Calculated properties

According to TASK, Ca2SnS4 [I-42d] has a calculated excess of the least direct gap over the band gap in TASK of 0.00 eV.
According to TASK, Ca$_{2}$O$_{12}$Ti$_{5}$ [P$\bar{1}$] has a calculated excess of the least direct gap over the band gap in TASK of 0.15 eV.
At the TASK level, P$_{2}$S$_{4}$Se [I$\bar{4}$] shows a calculated excess of the least direct gap over the band gap in TASK of 0.02 eV.